DFT results

compound, symmetry, case, method, remark, surface energy γ [J/m^2]
ZnBa2AsSb(1 0 0) surface, P2_1/m, 14.9 Å film, DFT (LDA), doubtful: it includes the strain energy of another functional's geometry, 0.38
intermetallic Pd5Ag3(1 1 0) surface, Fmmm, 11.4 Å film, DFT (r2SCAN), -, 1.28
sodium palladium hydride Na2PdH6, Fm-3m, "(1 1 1)-oriented surface, 12.5 Å film", HSE12s, doubtful: it includes the strain energy of another functional's geometry, 0.17
lanthanum lutetium scandium oxide La2LuScO6, P-6m2, "(11-20)-oriented surface, 3.8 Å film", DFT (r2SCAN), -, 1.02
sodium copper fluoride Na2CuF4, P2_1/c, "(0 1 0)-oriented surface, 9.2 Å film", DFT (r2SCAN), -, 0.57
tin tantalum niobium oxide SnTaNbO6, Cm, "(0 1 0)-oriented surface, 5.8 Å film", DFT (LDA), doubtful: it includes the strain energy of another functional's geometry, 0.81
InAl2P2As, I-4m2, "(100) surface, 4.0 Å film", DFT-PBEsol, -, 0.68
intermetallic Ni4Cu4Zn(0 0 1) surface, I4/mmm, 5.3 Å film, PET-OMat-S (machine-learned potential), -, 1.92
Hf5C4N(0 1 0) surface, Immm, 6.9 Å film, DFT-PBEsol, -, 1.93
scandium bismuth sulfide Sc3BiS6, P2_1/m, "(0 1 0)-oriented surface, 5.6 Å film", r2SCAN+rVV10, -, 0.94
intermetallic FePdNi4(1 0 0) surface, C2/m, 15.1 Å film, DFT (r2SCAN), -, 2.38
lithium tantalum ruthenium silicide LiTaRuSi, F-43m, "(1 1 0)-oriented surface, 10.6 Å film", DFT-PBEsol, -, 2.39
BaZnIn4, Cmcm, "(110) surface, 4.5 Å film", DFT (r2SCAN), -, 0.59
Cu3Sn, Pm-3m, "(111) surface, 8.8 Å film", hybrid DFT (HSE06), doubtful: it includes the strain energy of another functional's geometry, 0.78
zirconium tantalum carbide ZrTa2C, Cmmm, "(1 0 0)-oriented surface, 9.6 Å film", SevenNet-l3i5 (machine-learned potential), -, 1.44
C14 Cr2Nb(10-10) surface, -, 12.6 Å film, DFT (r2SCAN), -, 3.11
BiF2Cl(0 0 1) surface, Cmcm, 10.8 Å film, vdW-DF3-opt1, doubtful: it includes the strain energy of another functional's geometry, 0.45
intermetallic Ta5W2(0001) surface, R-3m, 13.0 Å film, DFT-PBEsol, -, 3.46
intermetallic Ru2CuAl3(0 1 0) surface, Cmmm, 6.2 Å film, BEEF-vdW, -, 2.07
MgHf2O5, Cmcm, "(010) surface, 10.3 Å film", DFT (LDA), doubtful: it includes the strain energy of another functional's geometry, 1.98
intermetallic Mg4La2PtPd(0 1 0) surface, Amm2, 4.3 Å film, SevenNet-0 (machine-learned potential), -, 0.74
MgSiPAs(0 1 0) surface, Cc, 4.1 Å film, hybrid DFT (HSE06), -, 0.66
half-Heusler NiZrGe(1 1 0) surface, -, 10.3 Å film, DFT-PBEsol, -, 2.32
tantalum ruthenium germanide TaRuGe, P-6m2, "(11-20)-oriented surface, 4.3 Å film", DFT-PBEsol, -, 2.26
VO2 (vanadium(IV) oxide), I4/m, "(1 0 0)-oriented surface, 10.0 Å film", DFT (r2SCAN), -, 0.54
intermetallic Pt2In3(0001) surface, P-3m1, 11.1 Å film, DFT (r2SCAN), -, 1.00
strontium scandium arsenide SrScAs, P4/nmm, "(1 0 0)-oriented surface, 6.4 Å film", hybrid DFT (HSE06), doubtful: it includes the strain energy of another functional's geometry, 0.76
TaNb2Mo3, P4/mmm, "(110) surface, 6.8 Å film", r2SCAN+SOC, doubtful: it includes the strain energy of another functional's geometry, 2.90
Sr2Rh, Fm-3m, "(311) surface, 10.9 Å film", DFT-PBEsol, "doubtful: the cells may differ in a second way, such as a distortion that only some of them made, so their differences needn't come from the stated change", 0.63
PdRhLaSbAs(1 0 0) surface, P4/nmm, 13.4 Å film, r2SCAN+SOC, doubtful: it includes the strain energy of another functional's geometry, 1.06
intermetallic LaAu4AgGa2(11-20) surface, R-3m, 6.7 Å film, DFT (r2SCAN), -, 0.85
β-NaFeO2-type magnesium tin nitride(1 0 0) surface, -, 5.9 Å film, hybrid DFT (HSE06), -, 1.65